{"compound": "monoclinic InGaSSe2", "space_group": "Cc", "method": "HISS", "remark": "doubtful: it includes the strain energy of another functional's geometry", "energy of mixing from In2SSe2 and Ga2SSe2 in the I41md structure [meV/atom]": -2.793}